Simulation summary

According to hybrid DFT (HSE06), Mg2Cd2SeTe3 (R3m) has a computed E_g^dir of 1.924 eV.